Simulation summary

Q: What does LDA give for Ti substituting for Al at the Σ11 (113)[1-10] symmetric tilt grain boundary in L12 Al3Sc (0.9 solute atoms per nm²) (remark: the functionals differ on the solute's moment)?
A: The Ti impurity moment is 0.00 Bohr magnetons.